Task: estimate the DFT-PBEsol result for tetragonal Ba$_2$ZrPbO$_6$ in No. 123 (biaxially strained by -0.5% in the (110) plane).
Answer: calculated bandgap 1.2 eV

Q: What does DFT (LDA) give for Hg6S2SeTe3 in Cm (-1% biaxial strain in the (001) plane)?
A: The E(ε) − E(0) is 1.158 meV per atom and the average in-plane normal stress (+ tensile, − compressive) is -0.611 GPa.